1. the reaction Ru(dmpd)* + O* → Ru* + CH3C(CH2)CHC(CH2)(CH3)O* on Ru(10-15), dmpd: 2,4-dimethylpentadienyl: r²SCAN+rVV10//rev-vdW-DF2 (remark: the same calculation in rev-vdW-DF2 missed its lab check; a much lower path may exist; an earlier saddle may be higher) barrier height from the separately adsorbed reactants 2.38 eV
2. cyclo[C(CHCH₂)CHCHCHCHCH]* + O* → cyclo[C(CHCH)CHCHCHCHCH]* + OH* on Mo(111): optB88-vdW//rev-vdW-DF2 (remark: the same calculation in rev-vdW-DF2 missed its lab check) barrier height from the separately adsorbed reactants 1.10 eV
3. reaction Rh(C2H4)2(acac)* + O* → Rh(CH3C(O)CHC(CH2)O)(C2H4)2* + OH* on Rh(111), acac: acetylacetonate: rev-vdW-DF2 (remark: this method missed its lab check) barrier height from the separately adsorbed reactants 1.06 eV
4. the reaction Ir(chd)* + O* → Ir(cyclo[CH2CHCHCHCHCH])* + OH* on Ir(211), chd: 1,3-cyclohexadiene: r²SCAN+rVV10//rev-vdW-DF2 (remark: the same calculation in rev-vdW-DF2 missed its lab check) barrier height from the separately adsorbed reactants 1.56 eV